DFT results

Hg₂SSe (space group No. 156) was studied in PET-OMat-S (machine-learned potential), where its C44 equals 12.87 GPa, its ν (Hill average) equals 0.352, its polycrystalline longitudinal sound velocity equals 2.955 km s⁻¹, its speed of sound (shear waves, polycrystal) equals 1.411 km s⁻¹ and its Debye temperature from elastic constants equals 153.9 K.

Within SevenNet-l3i5 (machine-learned potential), Cu₃Ru₂ (space group No. 166) is found to have a C44 of 35.47 GPa, a ν (Hill average) of 0.372, a polycrystalline longitudinal sound velocity of 4.885 km s⁻¹, a speed of sound (shear waves, polycrystal) of 2.207 km s⁻¹ and a Debye temperature from elastic constants of 315.0 K.

Within Stillinger-Weber (force field), Cd₄S₂SeTe (space group No. 156) is found to have a C44 of 28.79 GPa, a ν (Hill average) of 0.260, a polycrystalline longitudinal sound velocity of 4.156 km s⁻¹, a speed of sound (shear waves, polycrystal) of 2.367 km s⁻¹ and a Debye temperature from elastic constants of 259.1 K.

Al₂AsBi (space group No. 156) was studied in DFT-PBE (remark: doubtful), where its C44 equals 22.44 GPa, its ν (Hill average) equals 0.283, its polycrystalline longitudinal sound velocity equals 4.079 km s⁻¹, its speed of sound (shear waves, polycrystal) equals 2.243 km s⁻¹ and its Debye temperature from elastic constants equals 244.9 K.